Crystal  Symmetry  System  Method  Atomic volume [Å^3/atom]
BaCaTi2O6  Amm2  -  PET-OMAD-S (machine-learned potential)  12.1
hexagonal Pb₂W  P6₂22, No. 180  -  PET-OMAD-S (machine-learned potential)  21.7
trigonal Ni₂CoO₃  P3̄m1, No. 164  -  CHGNet 0.3.0 (machine-learned potential)  9.5
rhombohedral Ge₇Si₃  R3m, No. 160  -  SevenNet-l3i5 (machine-learned potential)  22.6
orthorhombic MoW₃C₄  Amm2, No. 38  +2.25% uniaxial strain along [100]  DFT-PBE  10.6
tetragonal TiZrN₂  P4/mmm, No. 123  -  DFT-PBE  11.0
rhombohedral Hg₂SeTe  R3m, No. 160  -  Stillinger-Weber (force field)  30.8
orthorhombic Al₃Ni₅  Cmmm, No. 65  -1% biaxial strain in the (001) plane  DFT (LDA)  10.8